Formula; Symmetry; Case; Functional; Remark; Result
amorphous phase of Si₄O₅N₂; -; reaction Si-N + HBr → Si-Br + H-N of one molecule with one Si-N bond, IS, molecule in place beside a typical 1.73 Å Si–N bond, Si site with 2 O and 2 N, leaving N bonded to 3 Si at 123° and 125° to the bond; r2SCAN+rVV10; a learned potential made the glass; "net atomic charge on the attacked Si (Bader) 3.18 e; Bader charge on the leaving N atom -2.33 e; Bader effective charge of the Br atom originating from the molecule -0.16 e; Bader charge of the transferred hydrogen 0.20 e"
the gas-phase ligand exchange PtF6 + Ga(CH3)3 → Pt(CH3)F5 + Ga(CH3)2F; -; -; transition-state theory with Eckart tunneling on r2SCAN-D4//ωB97X-D3(BJ); "not checked against measurements; in ωB97M-V at 300 °C it's limited by collisions, so only an upper bound; a far lower saddle may exist; overstated, as the saddle lies below the reactants; strong spin-orbit coupling is left out"; "log10 k at 100 °C (high-pressure limit, k in cm³ molecule⁻¹ s⁻¹) -9.6; log10 k at 200 °C (high-pressure limit, k in cm³ molecule⁻¹ s⁻¹) -9.6; log10 k at 300 °C (high-pressure limit, k in cm³ molecule⁻¹ s⁻¹) -9.5; log10 k at 400 °C (high-pressure limit, k in cm³ molecule⁻¹ s⁻¹) -9.5"
surface-hydroxylated α-Al₂O₃(0001) with bridge-bonded OH at an areal density of 15.3 nm⁻²; -; "band of the antisymmetric Al-C stretch of CH3 bonded to Al (the lower in wavenumber of 2 such; 2 modes per cell) at the reacting site after the step O-SiMe3* + Al2Me6 → O-Al2Me5* + SiMe4 (earlier: SiMe3(NMe2) binds at O-H and loses NMe2 as HNMe2), computational cell 1.4 nm² in area"; PBEsol; "not checked against measurements; the product may have lower forms; less sure, as it couples to atoms that were held"; integrated IR absorption intensity per cell, polarised along the surface normal 26 km/mol
the aqueous equilibrium [Ce(H2O)8]³⁺ + C6H8N3O2⁻ ⇌ [Ce(C6H8N3O2)(H2O)7]²⁺ + H2O; -; ligand, in any protonation state: L-histidinate; ωB97M-V/C-PCM//B3LYP-D4 with no outer waters; the same calculation in ωB97M-V/SMD missed its lab check; log K for binding at 25 °C 19.9
the reaction Rh(acac)(cod)* → Rh(acac)* + cod* on Rh(111) precovered with 15.9 Zn per nm²; -; 1.57 nm² cell, acac: acetylacetonate, cod: 1,5-cyclooctadiene; harmonic transition-state theory on rev-vdW-DF2; "this method missed its lab check on clean surfaces' barriers; only an estimate, as no saddle converged; may be too fast, as any rise to the separated fragments isn't counted"; "200 °C forward rate constant, log10(k/s⁻¹) -1.3; 300 °C forward rate constant, log10(k/s⁻¹) 1.4; 400 °C forward rate constant, log10(k/s⁻¹) 3.4; reactive sticking coefficient at 300 °C (log10) -9.7"
a-Ga-Zn-O (cation ratio Ga:Zn = 1:1); -; "O atom (bonded to 2 Ga and 1 Zn; 3.75 Å from the defect) at interstitial H (charge -1; as H on metal; nearest metals Zn at 1.6 Å, Zn at 1.8 Å, Ga at 2.8 Å, Zn at 2.9 Å and Zn at 2.9 Å)"; r2SCAN; "such values missed their lab check; a learned potential made the glass; usually not the lowest form at this charge"; "electric quadrupole coupling constant C_Q of the O-17 nucleus 5.40 MHz; quadrupolar asymmetry 0.71"
diamond cubic Si; Fd-3m; Bi on Si's site next to a vacancy of Si, charge +1, spin 1, about Cs symmetry, nucleus: Bi with 3 Si at 2.74 to 2.77 Å, part of the defect, 3.31 Å from the atom with the most spin; r2SCAN on HSE06 geometries; "the ground state is unsure; the isotropic part lacks core polarization"; "isotropic hyperfine constant a_iso of bismuth-209 3110 MHz; anisotropic ²⁰⁹Bi hyperfine constant b (A∥ = a + 2b) 26.7 MHz"
cubic gallium antimonide; -; Va_Ga, overall spin moment 1 μB when the defect charge is -2, 0 μB when it is -3; HSE06; such barriers missed their lab check, and real ones can be far lower; "classical electron trapping barrier from configuration-coordinate potential energy curves, defect charge -2 before capture 0.11 eV; non-radiative electron-capture barrier by Marcus theory, starting from charge state -2 0.21 eV; non-radiative hole-capture barrier by Marcus theory, starting from charge state -3 0.50 eV"
zinc-blende gallium(III) phosphide; -; Va_P–Mg_Ga center, charge +1, spin 1/2, about C3v symmetry, nucleus: P with 4 Ga at 2.36 to 2.37 Å, 5.78 Å from the atom with the most spin, mean of 3 alike; HSE06; "this charge is never the stable one; the isotropic part lacks core polarization"; "³¹P isotropic hyperfine interaction a_iso 8.85 MHz; dipolar ³¹P hyperfine coupling T (A∥ = A_iso + 2T) 2.62 MHz"
the gas-phase dissociative electron attachment e⁻ + SnH3(hmds) → SnH3 + hmds⁻; -; hmds: bis(trimethylsilyl)amido; PBE0-D3(BJ)//ωB97X-D3(BJ); not checked against measurements; 0 K thermochemical threshold energy 0.84 eV
gaseous Ti(C13H19)2 (C13H19 has SMILES C=C(C)[CH-]C1=CCC2CC1C2(C)C); -; derived from the crystal (space group P212121, 8 formula units per primitive cell); r2SCAN on an unrelaxed geometry taken from a crystal; -; E(S = 1) − E(S = 0) 87 kJ mol⁻¹
loss of H⁺ from the neutral complex [As(C₂H₃O₂)(OH)₂] to give [AsO(C₂H₃O₂)(OH)]⁻ in water; -; ligand, in any protonation state: acetate; ωB97M-V/C-PCM//B3LYP-D4 with no outer waters and a literature proton hydration energy; the same calculation in ωB97M-V/SMD missed its lab check; acidity constant pK_a at 25 °C 10.2
CuAl2; I4/mcm; free-standing 1.12 nm thick (101) film, 18 atomic layers, both faces Al-terminated and cut 0.34 Å above the next Cu layer, with 4.3 H atoms/nm² adsorbed in an ordered layer on the top face; PBEsol on rescaled r2SCAN geometries; -; electronic density of states D(EF) per atom of the conducting material 0.348 states/(eV atom)
the reaction SiH3N(CH3)2* → SiH2N(CH3)2* + H* on Ru/Si-terminated CsCl-type RuSi(110) precovered with 6.2 CO per nm²; -; 0.97 nm² cell; optB88-vdW//rev-vdW-DF2; "the same calculation in rev-vdW-DF2 missed its lab check on clean surfaces' barriers; the surface itself rearranges; an adsorbed state may be short-lived"; forward activation barrier from the adsorbed reactant 0.61 eV
the second transition state in the aqueous cleavage of the Ge-Ge bond of Ge(OH)2-Ge on an edge of a ten-atom cage cut from germanium and capped with H, as on a (100) face (a cluster model of germanium) by water; -; "3 further explicit waters, in pure water, direct path with no adduct; at this point: H transfer"; ωB97M-V/SMD//B3LYP-D4; -; "IAO charge on the central Ge atom 1.33 e; intrinsic atomic orbital (IAO) charge of the departing germanium -0.24 e"
bare In₀.₅Ga₀.₅As(110) slab; -; etch step CH3F(g) → CH3 (on 1 As) + F (on 1 Ga) (CH3F breaking its C-F bond), simulation box with 1.46 nm² in-plane area; transition-state theory on HSE06-D3(BJ)//r2SCAN+rVV10; "not checked against measurements; the alloy is an ordered stand-in"; "log10 of the reaction rate per free site in s⁻¹ from the gas phase at 1 Torr and 25 °C -5.5; log10 of the reaction rate per free site in s⁻¹ from the gas phase at 1 Torr and 250 °C -2.4; log10 of the reaction rate per free site in s⁻¹ from the gas phase at 1 Torr and 600 °C -0.5; log10 of the rate constant in s⁻¹ for passage from the adsorbed state through the TS at 25 °C -2.7; log10 of the rate constant in s⁻¹ for passage from the adsorbed state through the TS at 250 °C 3.0; log10 of the rate constant in s⁻¹ for passage from the adsorbed state through the TS at 600 °C 6.0"
amorphous Ga-Zn oxide (Ga:Zn = 5:1); -; "O atom (of a hydroxyl; neighbours Ga at 1.87 Å (which has 4 O), Zn at 2.01 Å (4 O), Zn at 2.19 Å (5 O); H at 1.027 Å; 1.03 Å from the defect) at interstitial H (charge -1; as a hydroxyl; nearest metals Ga at 2.4 Å, Zn at 2.5 Å, Zn at 2.5 Å, Ga at 2.6 Å and Ga at 2.7 Å)"; LAK ΔSCF on r2SCAN geometries; "a learned potential made the glass; metals trap two of the electrons; includes a lasting rearrangement of the glass; without the cell's charged background, about 0.2 eV higher per unit of positive charge"; XPS chemical shift ΔEb of the O 1s level relative to its mean in the defect-free film 1.09 eV
Ca and Si co-doped wurtzite Al₀.₇₅Sc₀.₂₅N (2.08% and 2.08% of cation sites, respectively); -; fully relaxed, one Al₃₄Sc₁₂SiCaN₄₈ SQS, uniform switching through the layered hexagonal (P6_3/mmc) structure; HSE06 on r2SCAN+rVV10 geometries; not checked against measurements; energy barrier to polarisation reversal, ΔEb 129.8 meV per formula unit
amorphous In-Ga-Zn-O (In:Ga:Zn = 2:1:3); -; "O atom (bonded to 2 In and 2 Zn; 2.52 Å from the defect) at an O vacancy holding one H (charge +1; as H on metal; the missing O was bonded to 4 In; nearest metals In at 2.1 Å, In at 2.2 Å, In at 2.4 Å, In at 2.7 Å and Zn at 3.0 Å)"; LAK on r2SCAN geometries; "such values missed their lab check; a learned potential made the glass"; electric quadrupole coupling constant C_Q of the O-17 nucleus -1.60 MHz
pseudomorphic Al0.25Ga0.75N on GaN(0001); -; "Ga atom (bonded to 3 N at 1.86 to 1.87 Å; 2.4 Å from the defect's centre; 4.3 Å into the GaN from the interface at the N face (000-1) of GaN) at an N vacancy (charge +3; 3.6 Å into the GaN from the interface at the N face (000-1) of GaN) in a stack"; HSE06 ΔSCF; "atoms' shifts narrowly missed their lab check; one small model of the interface; the alloy is an ordered stand-in"; Ga 2p core-level shift (CLS) from the mean binding energy inside the GaN in the absence of the defect 1.94 eV
AlN(10-10) slab with a single H adsorbed on every top-layer N and a single NH₂ on every top-layer Al; -; "band of the wag of NH2 bonded to Al (the lower in wavenumber of 2 such; 2 modes per cell) at the reacting site before the step N-H* + N-Hf(NH2)3* → (N)2Hf(NH2)2* + NH3 (earlier: HfCl4 binds at N-H and loses Cl as HCl, then NH3 replaces the grafted group's Cl with NH2, releasing HCl (three times)), computational cell 0.9 nm² in area"; PBEsol; "not checked against measurements; another conformer than in r2SCAN+rVV10"; integrated IR absorption intensity per cell, polarised along the surface normal 29 km/mol
GaAl₃P₄; P-43m; Sn_P, chemically ordered alloy; DD-RSH-CAM; -; "nearest-neighbour distance dNN of Sn (neighbour: Ga), charge +2 2.77 Å; Sn off-site displacement, q = +2 0.01 Å; nearest-neighbour distance dNN of Sn (neighbour: Al), charge +1 2.64 Å; Sn off-site displacement, q = +1 0.05 Å; nearest-neighbour distance dNN of Sn (neighbour: Al), charge 0 2.56 Å; Sn off-site displacement, q = 0 0.08 Å"
ruthenium aluminide; Pm-3m; vacancy-assisted In migration, occupying the Al lattice site, associated with a missing Al atom; optB86b-vdW on r2SCAN geometries; "the same calculation in r2SCAN missed its lab check; a structure wasn't relaxed in its final electronic state; an upper bound; the vacancy wasn't relaxed in its final electronic state"; Ea for diffusion at constant cv 2.82 eV
3C-SiC; F-43m; Sc on Si's site, 3C polytype, charge 0, spin 1/2, about C3v symmetry, nucleus: Si with 4 C at 1.87 to 1.88 Å, 1.87 Å from the atom with the most spin, mean of 3 alike; HSE06; the isotropic part lacks core polarization; "Si-29 contact hyperfine constant 26.9 MHz; ²⁹Si anisotropic hyperfine parameter b (with A∥ = a + 2b) 0.82 MHz"
C; Fd-3m; Ge on C's site next to O on C's site, charge -1, spin 1/2, about C1 symmetry, nucleus: O with 1 C at 1.31 Å and 1 Ge at 1.71 Å, part of the defect, 1.88 Å from the atom with the most spin; HSE06; the sign means little, as η is near 1; "¹⁷O nuclear quadrupole coupling e²Qq/h -9.15 MHz; η_EFG 0.98"
dissociation of adsorbed CH₃OH into adsorbed CH₃O and H on CO-precovered Mo(110) (12.5 CO per nm²); -; slab area 1.12 × 10⁻¹⁴ cm² per cell; r2SCAN+rVV10//rev-vdW-DF2; not checked against measurements; ΔE_rxn (species adsorbed separately) -1.31 eV
supported Ta_4 cluster on bare NiAl(110); -; minimum-energy configuration found, non-reacted with the surface; RPBE; the same calculation in r2SCAN+rVV10 missed its lab check; "energy gain per atom on clustering of isolated adatoms (positive if clustering is favourable) 1.28 eV; energy required to detach a single atom from the cluster onto the bare surface as an isolated adatom 1.93 eV; formation energy per atom relative to the bulk metal 1.66 eV; per-atom atomisation energy of the adsorbed cluster into gas-phase atoms, leaving the clean slab 5.82 eV; binding energy relative to separate adsorbed clusters of 2 and 2 atoms (positive if bound) 2.97 eV"
the gas-phase dissociative electron attachment e⁻ + Hf(iPr)(NMe2)3 → Hf(NMe2)3 + iPr⁻; -; -; r2SCAN-D4//ωB97X-D3(BJ); not checked against measurements; 0 K thermochemical threshold energy 3.17 eV
gaseous Rh(acac)3; -; name: tris(acetylacetonato)rhodium; binary-encounter-Bethe (BEB) theory on G0W0 levels//ωB97X-D3(BJ); not checked against measurements; "Maxwellian-averaged ionization rate coefficient at an electron temperature of 2 eV 2e-15 m³/s; Maxwellian-averaged ionization rate coefficient at an electron temperature of 3 eV 1.3e-14 m³/s; Maxwellian-averaged ionization rate coefficient at an electron temperature of 5 eV 7.8e-14 m³/s; Maxwellian-averaged ionization rate coefficient at an electron temperature of 10 eV 3.9e-13 m³/s"
hydrogen interstitial (H_i) in amorphous In-W oxide with In:W = 14:1; -; averaged across samples; HISS + transition-state theory with r2SCAN prefactors; "a learned potential made the glass; the activation energy is too high, to judge by measurements on In-Ga-Zn oxides"; "log10 diffusion coefficient (cm²/s) of the defect with charge +1 at T = 100 °C -19.6; log10 diffusion coefficient (cm²/s) of the defect with charge +1 at T = 200 °C -15.8; log10 diffusion coefficient (cm²/s) of the defect with charge +1 at T = 300 °C -13.3; log10 diffusion coefficient (cm²/s) of the defect with charge +1 at T = 400 °C -11.5"
otherwise clean GaAs(111)A-2×2; -; "reaction AsH3(g) + Cl* → AsH2* + HCl(g) (exchange with a surface group; the molecule's H atom bonds to the surface group's Cl atom, and the rest of the molecule stays on the surface) at a surface Ga atom, a neighbouring As bears H, 1.66 nm² cell"; transition-state theory on HSE06-D3(BJ)//r2SCAN+rVV10; "not checked against measurements; the products lie above the transition state"; "log10 of the reaction rate per free site in s⁻¹ from the gas at 1 Torr and 400 °C -2.2; log10 of the reaction rate per free site in s⁻¹ from the gas at 1 Torr and 550 °C -1.3; log10 of the reaction rate per free site in s⁻¹ from the gas at 1 Torr and 700 °C -0.6; common logarithm of the rate constant in s⁻¹ for the adsorbed reactant to cross the barrier at 400 °C 2.8; common logarithm of the rate constant in s⁻¹ for the adsorbed reactant to cross the barrier at 550 °C 4.5; common logarithm of the rate constant in s⁻¹ for the adsorbed reactant to cross the barrier at 700 °C 5.7"
GeH₂(SiH₃)-H + H₂O₂ + HF in water, oxidation at the Ge-H bond (cluster model of SiGe); -; 3 more explicit waters, c(etchant) = 1 mol/L, etchant preassembled, oxidation in one step; ωB97M-V/SMD//B3LYP-D4; "this method missed its lab check; probably too high, as this functional overestimates saddles with a long O-O bond"; electronic energy of the transition state relative to the separated reactants (Ge-O forms, H-O forms, Ge-H breaks, O-O breaks and H transfer) 117.7 kJ/mol